Calculated properties

| compound | symmetry | functional | V/N [Å3/atom] |
|---|---|---|---|
| CrMoC2 | R-3m | SevenNet-l3i5 (machine-learned potential) | 9.6 |
| Na2Co2O3 | P2_1/c | PBE+U | 13.1 |